Calculated properties

Q: What does PBEsol give for Si2Sb3AsO14 (P3, No. 143) (remark: doubtful: the cell and its end members may not have kept one structure)?
A: The energy of mixing from SiSb2O7 and SiAs2O7 in the P63/m structure is 10.11 meV/atom.

Task: estimate the r2SCAN result for Si2SbAs3O14 (P3, No. 143) (remark: doubtful: the cell and its end members may not have kept one structure).
Answer: energy of mixing from SiSb2O7 and SiAs2O7 in the P63/m structure 9.604 meV/atom